- HfZrSr2O6 (Pmm2): PBEsol electron effective mass m* 0.57 m0